First-principles data

1. rhombohedral HfTaCSi (space group R3m, No. 160), +2.4% biaxial strain in the (0001) plane, other dimensions held: DFT-PBE density of states within about 0.2 eV of the Fermi level 0.703 states/eV per atom, mean Fermi velocity 3.704 10⁵ m/s, energy relative to the unstrained cell 18.74 meV/atom, mean in-plane stress, positive in tension 8.071 GPa
2. Bi5SbSeTe8, sheet, -1% biaxial strain in its plane: DFT (r2SCAN) computed band gap 1.07 eV